Simulation summary

compound	case	method	remark	result
gaseous Ir(MeCp)(CO)	name: carbonyl(methylcyclopentadienyl)iridium	B2GP-PLYP-D3(BJ)//ωB97X-D3(BJ)	not checked against measurements	negative-ion vertical detachment energy 1.94 eV
gaseous ZrO	name: zirconium monoxide	CCSD(T)//ωB97X-D3(BJ)	not checked against measurements	negative-ion vertical detachment energy 1.22 eV
gaseous RhCl3	name: rhodium trichloride	ωB97M-V//ωB97X-D3(BJ)	not checked against measurements; a ground state's spin is unsure; not a one-electron transition, so may not be a spectrum's first strong band	negative-ion vertical detachment energy 4.94 eV
gaseous MnMe	name: methylmanganese	ωB97M-V//ωB97X-D3(BJ)	not checked against measurements	negative-ion vertical detachment energy 0.97 eV
gaseous Ru(CO)(PH3)	name: carbonyl(phosphine)ruthenium	ωB97M-V//ωB97X-D3(BJ)	not checked against measurements; unsure, as CCSD(T) disagrees	negative-ion vertical detachment energy 1.09 eV
gaseous Mo(O)EtCl	name: chloro(ethyl)oxomolybdenum	PBE0-D3(BJ)//ωB97X-D3(BJ)	not checked against measurements	vertical detachment energy of the rearranged anion 2.42 eV
gaseous Fe(chd)(CO)2	name: dicarbonyl(1,3-cyclohexadiene)iron	B2GP-PLYP-D3(BJ)//ωB97X-D3(BJ)	not checked against measurements; spin-contaminated	negative-ion vertical detachment energy 2.22 eV
gaseous CF3CH=CF2	name: 1,1,3,3,3-pentafluoropropene	PBE0-D3(BJ)//ωB97X-D3(BJ)	not checked against measurements	negative-ion vertical detachment energy 1.73 eV
gaseous WF2(NH2)	name: amidodifluorotungsten	PBE0-D3(BJ)//ωB97X-D3(BJ)	not checked against measurements	negative-ion vertical detachment energy 0.79 eV
gaseous RuOBr3	name: tribromooxoruthenium	B2GP-PLYP-D3(BJ)//ωB97X-D3(BJ)	not checked against measurements; spin-contaminated	negative-ion vertical detachment energy 3.79 eV
gaseous ClNO2	name: nitryl chloride	ωB97M-V//ωB97X-D3(BJ)	not checked against measurements; spin-contaminated	negative-ion vertical detachment energy (ion considerably stretched) 3.84 eV
gaseous GeEt3Cl	name: chlorotriethylgermane	B2GP-PLYP-D3(BJ)//ωB97X-D3(BJ)	not checked against measurements; the ion is at best metastable	negative-ion vertical detachment energy 1.89 eV
gaseous Co(O)H2	name: dihydridooxocobalt	B2GP-PLYP-D3(BJ)//ωB97X-D3(BJ)	not checked against measurements; the double hybrid and the other functionals disagree; a ground state's spin is unsure; spin-contaminated	negative-ion vertical detachment energy 1.38 eV
gaseous HONO	name: nitrous acid	CCSD(T)//ωB97X-D3(BJ)	not checked against measurements	negative-ion vertical detachment energy 0.73 eV
gaseous ZrF4(OMe2)	name: (dimethyl ether)tetrafluorozirconium	r²SCAN-D4//ωB97X-D3(BJ)	not checked against measurements; the ion is at best metastable	negative-ion vertical detachment energy 1.07 eV
gaseous ReCl	name: rhenium monochloride	r²SCAN-D4//ωB97X-D3(BJ)	not checked against measurements	negative-ion vertical detachment energy 1.62 eV
gaseous CoCp(CO)(PH3)	name: carbonyl(cyclopentadienyl)(phosphine)cobalt	r²SCAN-D4//ωB97X-D3(BJ)	not checked against measurements	negative-ion vertical detachment energy 0.88 eV
gaseous FeCl(CO)2	name: dicarbonylchloroiron	PBE0-D3(BJ)//ωB97X-D3(BJ)	not checked against measurements	negative-ion vertical detachment energy 2.53 eV
gaseous Fe(OH)	name: hydroxoiron	PBE0-D3(BJ)//ωB97X-D3(BJ)	not checked against measurements	negative-ion vertical detachment energy 1.15 eV
gaseous WOS	name: oxosulfidotungsten	CCSD(T)//ωB97X-D3(BJ)	not checked against measurements	negative-ion vertical detachment energy 2.64 eV
gaseous IrO2Cl2	name: dichlorodioxoiridium	ωB97M-V//ωB97X-D3(BJ)	not checked against measurements; the double hybrid and the other functionals disagree; spin-contaminated	negative-ion vertical detachment energy 5.49 eV
gaseous RuMeCl	name: chloro(methyl)ruthenium	r²SCAN-D4//ωB97X-D3(BJ)	not checked against measurements	negative-ion vertical detachment energy 1.99 eV
gaseous MoCl2(CO)	name: carbonyldichloromolybdenum	PBE0-D3(BJ)//ωB97X-D3(BJ)	not checked against measurements	negative-ion vertical detachment energy 2.74 eV
gaseous 2-C5F8	name: octafluoro-2-pentyne	B2GP-PLYP-D3(BJ)//ωB97X-D3(BJ)	not checked against measurements	negative-ion vertical detachment energy 2.40 eV
gaseous InOF	name: fluorooxoindium	ωB97M-V//ωB97X-D3(BJ)	not checked against measurements; spin-contaminated	negative-ion vertical detachment energy 3.07 eV
gaseous BMe(AsH3)	name: (arsine)(methyl)boron	r²SCAN-D4//ωB97X-D3(BJ)	not checked against measurements; the ion is at best metastable	negative-ion vertical detachment energy 0.81 eV
gaseous CF3CF=CHF	name: (Z)-1,2,3,3,3-pentafluoropropene	B2GP-PLYP-D3(BJ)//ωB97X-D3(BJ)	not checked against measurements; the ion is twisted about the double bond; the ion is at best metastable	negative-ion vertical detachment energy 1.48 eV
gaseous SOCl	name: chlorooxosulfur	B2GP-PLYP-D3(BJ)//ωB97X-D3(BJ)	not checked against measurements; a ground state's spin is unsure	negative-ion vertical detachment energy 4.15 eV
gaseous BCl3(NMe3)	name: trichloro(trimethylamine)boron	ωB97M-V//ωB97X-D3(BJ)	not checked against measurements; the ion is at best metastable	VDE of the anionic complex of weakly interacting fragments 1.76 eV
gaseous WH2Cl3	name: trichlorodihydridotungsten	r²SCAN-D4//ωB97X-D3(BJ)	not checked against measurements	negative-ion vertical detachment energy 3.00 eV
gaseous HfCp2	name: bis(cyclopentadienyl)hafnium	r²SCAN-D4//ωB97X-D3(BJ)	not checked against measurements; more diffuse functions might bind the anion more	negative-ion vertical detachment energy 0.32 eV
gaseous c-Si5H10	name: cyclopentasilane	ωB97M-V//ωB97X-D3(BJ)	not checked against measurements	negative-ion vertical detachment energy 0.56 eV